Q: What does r²SCAN+rVV10 give for stannite Ag2CdGeSe4 in I-42m?
A: The formation enthalpy is -0.34 eV atom⁻¹.

Q: What does r²SCAN+U with independent particles and HSE06's gap give for nickel orthogermanate (Ni<sub>2</sub>GeO<sub>4</sub>) in Fd-3m (gap: HSE06, wavelength: 589, thickness: 500)?
A: The absorption coefficient at 589 nm is 0.00 per μm, the theoretical maximum solar cell efficiency for a film 500 nm thick is 0.0 %, the ε<sub>∞</sub> (IPA) is 3.94 and the ν<sub>d</sub> is 33.7.